First-principles data

solid Cu(C7H11N2)(C6H12) (C7H11N2 has SMILES CC([NH-])=CC1=NCCC1, C6H12 has SMILES C=CC(C)(C)C), molecular lattice, space group P212121, primitive-cell Z = 4 by rev-vdW-DF2 (remark: this method missed its lab check on differences between like compounds) → ZPE(gas) − ZPE(crystal) -2.2 kJ mol⁻¹